DFT results

Calculations on N on O's site next to S on O's site in wurtzite ZnO [P63mc] (charge +2, spin 1/2, about C1 symmetry, nucleus: Zn with 3 O at 1.92 to 1.95 Å and 1 S at 2.33 Å, 3.24 Å from the atom with the most spin) with r2SCAN on HSE06 geometries (remark: the isotropic part lacks core polarization) yield an isotropic ⁶⁷Zn hyperfine coupling a of -7.20 MHz and an axial ⁶⁷Zn hyperfine coupling b (A∥ = a + 2b) of 0.79 MHz.